DFT results

RPBE on rescaled r2SCAN geometries gives H trapped at a vacancy of Ru in RuO2 (P4_2/mnm) (H adjacent to 1 O, relative to the defect-free crystal and gas-phase H2, pure Ru as reservoir for the removed Ru) (remark: not checked against measurements; run without spin, though r2SCAN would give the crystal moments) a heat of solution without zero-point correction of 1.25 eV.
r2SCAN+rVV10 predicts that the reaction O-H* + Ru(EtCp)2 → O-Ru(EtCp)* + EtCpH (Ru(EtCp)2 = bis(ethylcyclopentadienyl)ruthenium) at a full inhibitor layer of tris(dimethylamino)(methyl)silane (bound by SiMe(NMe2)3 + H* → SiC5H15N2* + C2H7N; 0.7 per nm²) on model SiOCH: methylated a-SiO2, 2.8 Si-CH3 nm⁻², 1.4 OH nm⁻² (surface cell area 1.45 nm²) (remark: not checked against measurements; one patch of a glass that a learned potential made; the slab may have a lower form) has an apparent barrier (transition state vs. separated reactants) of 1.76 eV, a transition-state energy relative to the adsorbed state of 2.47 eV, a TS energy on the inhibited surface relative to that on the uninhibited surface, each at its best site of 0.57 eV, a reaction energy to the adsorbed products, relative to the separated reactants of 1.00 eV and a reaction energy from the separated reactants to the separated products of 2.51 eV.
r2SCAN molecular dynamics predicts that a recoiling Si atom in Si (Fd-3m) (144-atom simulation box at 0 K, one trajectory at recoil energy 11.9 eV, 4 bonded Si neighbours, knock-on along [0.69 1 -0.38] at 54° to the direction towards one of them, Si atom 4.3 Å forward along the recoil axis and 1.2 Å off it) has a distance between the recoiling atom and its original site 3.75 fs into the recoil of 0.34 Å, a distance between the recoiling atom and its original site 5.03 fs into the recoil of 0.45 Å, a distance between the recoiling atom and its original site 7.67 fs into the recoil of 0.67 Å, a distance between the recoiling atom and its original site 11.87 fs into the recoil of 1.00 Å, a distance between the recoiling atom and its original site 16.39 fs into the recoil of 1.33 Å and a distance between the recoiling atom and its original site 24.54 fs into the recoil of 1.88 Å.
RPBE on r2SCAN geometries gives Ca on W's site at the top of the slip by 1/2[1-11] on (110) in W (Im-3m) (remark: not checked against measurements; the reference site may not be converged) a ΔE_seg (site adjacent to the fault plane, nearest position, negative = segregation favored) of -0.726 eV.
GGA-PBEsol predicts that NaCl-type GaN with 12.5% Mg and 12.5% Si substitution on the cation sublattice (zero pressure, one Ga36Mg6Si6N48 SQS) (remark: not checked against measurements) has a unit-cell edge length a of 4.200 Å.
ωB97M-V//r2SCAN+rVV10 with a CCSD(T) cluster correction gives the etch step (*N)2(*NH)Si(NH2) + HF(g) + HF(g) → (*N)2(*NH)SiF + HF(g) + NH3(g) (HF replacing NH2, with a second HF as the proton's relay) on β-Si3N4(0001) terminated with 6.0 NH2/nm² and 6.0 NH/nm² (1.50 nm² supercell) (remark: not checked against measurements) a reaction energy from the separated reactants to the separated products of -0.99 eV, an energy change from the separated reactants to the products as adsorbed, desorption not included of -1.71 eV and a ΔE_des for both gaseous products of 0.73 eV.
r2SCAN+rVV10 gives monoclinic ZrO2, space group P21/c, with Ga on 6.25% and V on 6.25% of cation sites (zero pressure, one Zr28Ga2V2O64 SQS) an average clamped static dielectric constant of 21.9, a lowest eigenvalue of the clamped static dielectric tensor of 16.8, a middle eigenvalue of the static dielectric tensor at fixed strain of 23.7 and a highest principal static k value at fixed strain of 25.2.
PBE0-D3(BJ)//ωB97X-D3(BJ) predicts that the gas-phase dissociative electron attachment e⁻ + c-C4F8 → c-C4F7 + F⁻ (parent molecule: octafluorocyclobutane) (remark: not checked against measurements) has a thermochemical threshold E_th(0 K) of 1.45 eV.
r2SCAN+rVV10 predicts that one Ir atom on free-standing pristine monolayer 1T-HfS2 (where it lands) has a q_Bader(Ir) of -0.12 e, a Hirshfeld magnetic moment of Ir of 0.56 Bohr magnetons, a total spin moment M_tot of 1 Bohr magnetons, a shortest iridium–sulfur distance of 2.27 Å and a shortest iridium–hafnium distance of 2.79 Å.
PBEsol + defect scattering theory predicts that a Cu_Mo center in Mo (Im-3m) has a residual resistivity per atomic percent in the dilute limit of 5.40 μΩ cm per at.%.
r²SCAN predicts that an In atom (bonded to 5 O; 3.48 Å from the defect) at an O vacancy holding one H (charge +1; as H on metal; the missing O was bonded to 4 Zn; nearest metals Zn at 1.8 Å, Zn at 1.8 Å, Zn at 2.4 Å, Zn at 2.9 Å and Zn at 3.1 Å) in amorphous In-Zn oxide (In:Zn = 1:5) (remark: not checked against measurements; a learned potential made the glass; without the cell's charged background, about 0.2 eV higher per unit of positive charge; with the core hole its sign may differ) has an initial-state In 1s core-level binding energy shift relative to the In average in the defect-free film of -0.75 eV and an In 1s binding energy shift in the initial-state approximation, relative to the same atom without the defect of -0.19 eV.
ωB97X-D3(BJ) gives gaseous Hf(OMe)4(NHMe2)⁺ (doublet, in loosely held pieces, cation of: (dimethylamine)tetramethoxohafnium) (remark: DFT may falsely share the charge between the ion's pieces) an energy of zero-point vibrations of 7.030 eV.
HSE predicts that As on Ga's site in GaAl7N8 (Cm) (an ordered alloy) has a shortest As–N bond length, q = +2 of 1.81 Å, a distance of the As atom from the lattice site, charge +2 of 0.01 Å, a shortest As–N bond length, q = 0 of 1.91 Å, a distance of the As atom from the lattice site, charge 0 of 0.00 Å, a shortest As–N bond length, q = -2 of 1.98 Å and a distance of the As atom from the lattice site, charge -2 of 0.51 Å.
r²SCAN gives interstitial H near the interface of amorphous SiO2 on amorphous InGaZnO4 (4.0 Å into the amorphous InGaZnO4 from interface 2, bonded to 1 O at charge +1, bonded to 1 Ga at charge -1, Fermi level at the VBM of amorphous InGaZnO4, against H2 molecules) (remark: one site in one model; not checked against measurements) a ΔE_f, charge state -1 of 3.20 eV.
rev-vdW-DF2 gives a 5-atom Al cluster on hydroxylated α-Al2O3(0001), with 15.3 bridging OH per nm² (lowest form found, unreacted with the surface) (remark: the same calculation in r2SCAN+rVV10 missed its lab check; may include a change of the surface itself; rests on an intact structure that is metastable against reacting with the surface) a ΔE for detaching one adatom to infinite separation on the surface of 1.87 eV.
optB88-vdW//rev-vdW-DF2 predicts that IrF5_ads on iridium (211) (remark: the same calculation in rev-vdW-DF2 missed its lab check) has an energy of adsorption (negative = exothermic) of -4.54 eV and a formation energy referenced to solid Ir and gas-phase HF and H2 of 1.41 eV.
rev-vdW-DF2 predicts that atomic B adsorbed on Si-terminated tetragonal WSi2(112) (remark: this method missed its lab check; an adsorbed atom has sunk below the surface) has an E_f (vs. BH3(g), H2(g)) of -0.48 eV.
r²SCAN gives Au vacancy in AuAl2 (Fm-3m) (remark: this method missed its lab check on diffusion in compounds) a migration energy ΔE_m of 1.89 eV and a diffusion activation energy Q, E_f + E_m, stoichiometric composition at 300 °C of 4.11 eV.
ωB97M-V/SMD//B3LYP-D4 with 12 explicit outer waters and a learned potential's vibrations predicts that the aqueous conversion of [HfF4(H2O)2] (octahedral, singlet) to [HfF4(H2O)4] (dodecahedral, singlet) (balanced with H2O(l)) (remark: not checked against measurements; unsure by about 10 kJ/mol) has a standard ΔG at 25 °C of 0.0 kJ/mol.
PBE0-D3(BJ)//ωB97X-D3(BJ) predicts that the gas-phase ion-pair formation e⁻ + Al(NEt2)3 → Al(NEt2)2⁻ + NEt2⁺ (rearranged) + e⁻ (remark: not checked against measurements) has a thermochemical threshold E_th(0 K) of 7.80 eV.
r²SCAN predicts that an Ag_i center in baddeleyite (ZrO2) (most stable configuration on the diffusion path) (remark: a rival form or path lies close; not checked against measurements) has a lowest principal elastic dipole moment at charge +1 and E_F = E_v (positive sign: defect expands the lattice) of 7.5 eV, a P_2 (principal elastic dipole components ordered P_1 ≤ P_2 ≤ P_3, positive = expansive), q = +1, E_F = E_VBM of 14.3 eV and a maximum eigenvalue of the elastic dipole tensor P_ij for q = +1 and E_F = E_VBM (positive = expansive) of 17.9 eV.
ωB97M-V//ωB97X-D3(BJ) gives the gas-phase dissociation SiCpH3⁻ → SiH3⁻ + Cp (remark: not checked against measurements; the ion is at best metastable) a dissociation energy at 0 K of 0.94 eV.
ωB97M-V//ωB97X-D3(BJ) predicts that the gas-phase dissociative electron attachment e⁻ + (SiMe2OMe)2O → CH3Si(O)(CH3)OCH3⁻ + SiMe2(OMe) (parent molecule: 1,3-dimethoxytetramethyldisiloxane) (remark: not checked against measurements) has a thermochemical threshold E_th(0 K) of 3.03 eV.
HSE06 on r2SCAN geometries gives a Zn atom (bonded to 4 O; 3.07 Å from the defect) at an O vacancy holding one H (charge -1; as H on metal; the missing O was bonded to 1 In and 2 Zn; nearest metals Zn at 1.6 Å, Zn at 1.9 Å, In at 2.0 Å, Zn at 3.0 Å and Zn at 3.1 Å) in amorphous indium gallium zinc oxide with an atomic ratio of In:Ga:Zn = 1:1:2 (remark: such values missed their lab check; a learned potential made the glass; it may ionize in a larger cell; metals trap two of the electrons, and in HSE06 such forms are almost never as stable as charge +1) a zinc-67 quadrupolar coupling C_Q of -19.5 MHz.
HSE06-D3(BJ) on r2SCAN+rVV10 geometries gives a 5-layer stack of BN in Ab Ca Bc Ca Ac stacking (stacking listed bottom to top, anions in uppercase) (remark: not checked against measurements) an electrostatic potential difference (vacuum above minus vacuum below) of -113.4 mV and a 2D sheet polarization normal to the plane (positive toward the top) of -1.004 pC/m.
ωB97M-V//ωB97X-D3(BJ) predicts that the gas-phase dissociative ionization e⁻ + AlH2(nPr) → AlH(nPr) + H⁺ + 2 e⁻ (remark: not checked against measurements) has a thermochemical threshold E_th(0 K) of 17.10 eV.
r2SCAN-D4//ωB97X-D3(BJ) predicts that the gas-phase dissociative ionization e⁻ + Hdmamp → dmamp⁺ (rearranged) + H + 2 e⁻ (parent molecule: 1-dimethylamino-2-methyl-2-propanol, dmamp: 1-dimethylamino-2-methyl-2-propoxyl radical) has a thermochemical threshold E_th(0 K) of 9.08 eV.
CCSD(T)//ωB97X-D3(BJ) predicts that the gas-phase dissociative ionization e⁻ + 1-C6H12 → CH3CH2CHCH2CHCH2 + H⁺ + 2 e⁻ (parent molecule: 1-hexene) has a thermochemical threshold E_th(0 K) of 17.82 eV.
r2SCAN-D4//ωB97X-D3(BJ) gives the gas-phase reaction Al(CH3CH(CH3)O)(CH3)2 + Si(NH2)4 → Al(CH3)2(NH2) + Si(NH2)3(OCH(CH3)2) (second reactant: a molecular model of an amino group; surface modeled: silicon nitride) (remark: not checked against measurements; the pair has a much lower bound form, so the molecule may stay on the site instead) a 298 K reaction enthalpy of -3.9 kJ/mol.
HSE predicts that a Pt_Mg center in MgO (Fm-3m) (minimum-energy configuration at every charge state) (remark: not checked against measurements) has a defect relaxation volume for q = 0 of 7.4 Å3.
PBEsol (partly with r2SCAN force constants) + T-matrix and Boltzmann transport gives a S_P center in zinc-blende InP ([defect] = 1×10²⁰ cm⁻³, q = +1, ignoring scattering from mobile carriers) (remark: the same calculation in r2SCAN missed its lab check on dopants that give free carriers; the defect's scattering is probably a little low) a 300 K lattice thermal conductivity with phonon MFPs boundary-limited to 20 nm of 4.30 W/mK, a 300 K lattice thermal conductivity with phonon MFPs boundary-limited to 100 nm of 10.7 W/mK and a 300 K lattice thermal conductivity with phonon MFPs boundary-limited to 1000 nm of 23.9 W/mK.
non-spin-polarized r2SCAN+rVV10//rev-vdW-DF2 in VASP gives the reaction Ti(CH3C(CH2)CH3)(CH3)Cl2* → Ti(CH3)Cl2* + CH3C(CH2)CH3* on Al3Ti(110) (remark: the same calculation in rev-vdW-DF2 missed its lab check; these minima needn't be the lowest) a forward energy barrier measured from the nearest reactant-side minimum along the reaction path of 0.213 eV and a reverse barrier height measured from the first local minimum past the saddle point of 0.159 eV.